Calculations on near-interface Ge dangling bond (back bonds: 2 Ge, 1 O) in GeO2 on Ge(001) (0.9 Å into the Ge from interface 1, total charge 0, reaction: among the atoms of Ge-H + HCl, a step that breaks Ge-H and O-H and forms Ge-Cl and H-H) with r²SCAN+rVV10 (remark: one path at one site in one model; the products have a lower arrangement; not checked against measurements) yield an energy of the final state relative to the neutral passivated site alone and HCl in the gas of 0.97 eV.